{"formula": "SrAuIn (100) surface", "sg": "Pnma, no. 62", "xc": "r2SCAN+rVV10", "work function φ [eV]": 2.63}
{"formula": "YAc3 (110) surface", "sg": "Pm-3m, no. 221", "xc": "DFT (PBE)", "work function φ [eV]": 2.92}
{"formula": "Mo2Zn3B2", "sg": "Cmmm", "case": "(010) surface, another cut", "xc": "r2SCAN+rVV10", "work function φ [eV]": 4.62}
{"formula": "CsCl-type ruthenium monosilicide (211) surface", "xc": "r2SCAN meta-GGA", "work function φ [eV]": 4.60}
{"formula": "Sr2Pd6Tl", "sg": "C2/m", "case": "(201) surface", "xc": "r2SCAN meta-GGA", "work function φ [eV]": 3.89}
{"formula": "BaPt2Al2", "sg": "I4/mmm", "case": "(112) surface", "xc": "r2SCAN meta-GGA", "work function φ [eV]": 3.28}
{"formula": "PrAg2Ge2", "sg": "I4/mmm", "case": "(001) surface", "xc": "r2SCAN meta-GGA", "work function φ [eV]": 3.82}
{"formula": "Ba2PdAu", "sg": "Fm-3m", "case": "(211) surface", "xc": "r2SCAN meta-GGA", "work function φ [eV]": 2.20}
{"formula": "CaThIr (001) surface", "sg": "Pnma, no. 62", "xc": "r2SCAN+rVV10", "work function φ [eV]": 2.91}
{"formula": "Ca3Si4", "sg": "P-4m2", "case": "(001) surface", "xc": "r2SCAN meta-GGA", "work function φ [eV]": 1.88}
{"formula": "half-Heusler LuPtBi (110) surface", "xc": "r2SCAN+rVV10", "work function φ [eV]": 3.84}
{"formula": "LiPt2Al (111) surface", "sg": "Fm-3m, no. 225", "xc": "r2SCAN meta-GGA", "work function φ [eV]": 3.46}